First-principles data

With HSE06+D3(BJ), we obtain for an O vacancy near the interface of amorphous Al2O3 on one-layer MoS2 (3-coordinated site (all Al) in amorphous Al2O3, 4.4 Å away from interface 1) (remark: one site in one model; one charge is only metastable; not converged with the cell's size; this method missed its lab check) a CTL (+1/0) referenced to the VBM of single-layer MoS2 of 2.41 eV, a thermodynamic (+1/0) charge-state transition level below the CB minimum of single-layer MoS2 of -0.29 eV, a thermodynamic transition level ε(+1/0) relative to the valence band maximum of amorphous Al2O3 of 3.15 eV and an energy from the +1/0 transition level up to the amorphous Al2O3 CBM of 2.29 eV.